Computed values

At the HSEsol level, an Ag₃Ga₃Mg(112̄0) slab (space group R3̄m, rhombohedral) (8.3 Å thin film) shows a computed bandgap energy of 0.00 eV.
At the HSEsol level, a Li₂MgO₄Ti(100) slab (space group I4̄m2, tetragonal) (10.1 Å thin film) shows a computed bandgap energy of 3.52 eV.